Computed values

Task: estimate the r2SCAN+D3(BJ)-ATM result for the (001) surface of Lu2TiO5 (Cmcm) (5.1 Å film).
Answer: surface energy 1.73 J/m2